First-principles data

Formula, Symmetry, System, Method, Unit-cell parameter a [Å], Cell length b [Å], Unit cell dimension c [Å], Crystallographic density Dx [g/cc], Mean nearest-neighbour (NN) spacing [Å], Smallest first-neighbour distance of niobium [Å]
Ta8NbV5, Pm, -1% axial strain in the [100] direction, r2SCAN, 6.885, 4.567, 7.887, 12.98, 2.669, 2.686